Computed values

[Fe(C2H4NO2)2(H2O)2] (solvent: water), octahedral, quintet, ligand bound by 2 amine N and 2 carboxyl O; ligand, in any protonation state: glycinate by B3LYP-D4/C-PCM with no outer waters => largest harmonic wavenumber 3836 cm^-1
(111) surface of MgO, hydroxylated with 13.1 bridging OH per nm², band of the O-H stretch of weakly hydrogen-bonded OH bonded to Hf and three Mg (the lower in wavenumber of 2 such; one mode per cell) at the reacting site after the step O-H* + Hf(NMe2)4 → O-Hf(NMe2)3* + HNMe2, 0.9 nm² cell by rev-vdW-DF2 (remark: the product may have lower forms) => average length of the bonds undergoing the stretching vibration 0.976 Å
reaction Ru(PhEt)(chd)* → Ru(cyclo[CH2CHCHCHCHCH])(PhEt)* + H* on Ru(10-15) precovered with 5.9 O per nm², 1.69 nm² cell, PhEt: ethylbenzene, chd: 1,3-cyclohexadiene by harmonic transition-state theory on rev-vdW-DF2 (remark: this method missed its lab check on clean surfaces' barriers; the layer rearranges into a higher form than its reference, and a lower one may exist; the search may have missed a lower arrangement of the layer; may be too fast, as any rise to the separated fragments isn't counted) => log10 of the reactive sticking probability at 300 °C, assuming no blocking by the layer 0.0
CCHCHCC* fragmentation step giving CHCHC* + C2* on a Ti5Si3(0001) slab with an Si/Ti mixed termination by harmonic transition-state theory on RPBE//rev-vdW-DF2 (remark: the program warned about an electronic state) => 200 °C forward rate constant, log10(k/s⁻¹) 2.6, 300 °C forward rate constant, log10(k/s⁻¹) 4.4, 400 °C forward rate constant, log10(k/s⁻¹) 5.7
2H-WSe2 (P6_3/mmc), nitrogen dopant on a selenium site (NSe), net spin 1 μB at charge 0 and 0 μB at charge -1 by HISS (remark: such barriers missed their lab check, and real ones can be far lower) => Marcus barrier for hole capture in charge state -1 0.66 eV
short-circuited VN(111)/Al0.86B0.14N(0001)/VN(111) capacitor with a wurtzite film and N-terminated electrodes, 8 cation planes thick, ordered alloy with zigzag chains of the rarer cation, rock-salt VN strained to fit the film, single domain by LDA on r2SCAN+rVV10 geometries (remark: the same calculation in HSE06 missed its lab check; an electrode reconstructed; an interface reacted; sensitive to spin) => electron Schottky barrier height with polarization pointing away from the interface 3.41 eV, electron SBH at the interface on the head side of the polarization vector 3.22 eV, hole barrier Φh at the interface with negative bound polarization charge 1.15 eV, depth of the valence-band maximum below the electrode Fermi level (P toward the interface) 1.34 eV
α-cristobalite SiO2(101) at a hydroxyl coverage of 4.9 nm⁻² (one OH per silanol Si), reaction O-Al(OiPr)2* + H2O → O-Al(OH)(OiPr)* + iPrOH (co-reactant's ligand exchange; following O-H* + Al(OiPr)3 → O-Al(OiPr)2* + iPrOH; the grafted Al is bonded to one O and one OH of the surface), 1.63 nm² cell by HSE06-D3(BJ)//r2SCAN+rVV10 with a ωB97M-V cluster correction (remark: r2SCAN+rVV10 missed its lab check on barriers; the path ends above the lowest product, and the step's own rise may be far lower) => effective barrier with desorption included (largest climb from any state to a later one along the reaction path) 2.13 eV
rutile TiO2, gallium-hydrogen pair (Ga_Ti–H_i), charge -1, spin 1/2, about C1 symmetry, nucleus: Ti with 6 O at 1.86 to 2.05 Å, 2.88 Å from the atom with the most spin by hybrid DFT (HSE06) (remark: hardly checked against measurements for such a metal; the orbital term is left out, and may be large) => axial component of the ⁴⁷Ti hyperfine tensor, (A∥ − a_iso)/2 -0.97 MHz